Task: estimate the LAK result for AlB$_4$N$_5$ in I-4m2 (-0.5% isotropic strain within the (100) plane).
Answer: volume per atom 6.7 Å^3/atom

Q: What does rev-vdW-DF2 give for LuInCl6 in C2/m?
A: The volume per atom is 27.5 Å^3/atom.

Task: estimate the r2SCAN result for NbRuCoAl in F-43m.
Answer: ΔE$_f$ -0.55 eV per atom

Task: estimate the r2SCAN result for ordered Hf$_{0.25}$Zr$_{0.75}$N in C2/m (under uniaxial strain of +1.5% in the [100] direction, other dimensions fixed).
Answer: mean nearest-neighbour (NN) spacing 2.266 angstrom, minimum distance from N to its nearest neighbors 2.240 angstrom and longest center-to-vertex distance in the N coordination polyhedron 2.341 angstrom

Q: What does PBEsol give for BaGd$_2$Se$_3$ in C2/m (+0.8% isotropic strain within the (100) plane)?
A: The DOS within ~0.4 eV of E$_F$ is 1.757 states/eV per atom, the highest spin magnetic moment among all atomic sites is 6.890 Bohr magnetons, the energy relative to the unstrained structure is 1.163 meV/atom and the mean in-plane stress (negative in compression) is 0.818 GPa.

Task: estimate the PET-MAD-S 1.6 (machine-learned potential) result for Rb$_2$Cd$_2$PBi in P4mm.
Answer: wavenumber of the lowest-lying optical phonon at the Brillouin zone centre (negative if imaginary) 52.30 cm^-1

Q: What does HSEsol give for NiO (nickel(II) oxide) in I4/mmm (magnetic configuration: parallel)?
A: The magnetic moment is 1.00 Bohr magnetons per atom.

Task: estimate the PET-MAD-S 1.6+D3(BJ) (machine-learned potential) result for NaK$_3$ZrSe$_2$S$_2$ in Cmm2.
Answer: Hill shear modulus 3.33 GPa, Hill Young's modulus E$_H$ 8.93 GPa, Poisson's ratio (Voigt–Reuss–Hill average) 0.340, polycrystalline longitudinal elastic wave velocity v$_l$ 2.917 km/s, polycrystalline transverse sound velocity 1.435 km/s and Debye characteristic temperature from elastic data 128.8 K